Computed values

DFT-r2SCAN run on anatase-type tantalum oxynitride finished: rms vibrational amplitude of tantalum along a single axis at T = 298 K = 0.058 Å, rms vibrational amplitude of oxygen along a single axis at T = 298 K = 0.086 Å, rms vibrational amplitude of nitrogen along a single axis at T = 298 K = 0.075 Å